Within r2SCAN+U, NiO2Rb in No. 122 is found to have an average volume per atom of 16.0 Å³/atom. Within DFT-r2SCAN, PtAlSi in F-43m is found to have an average volume per atom of 16.2 Å³/atom.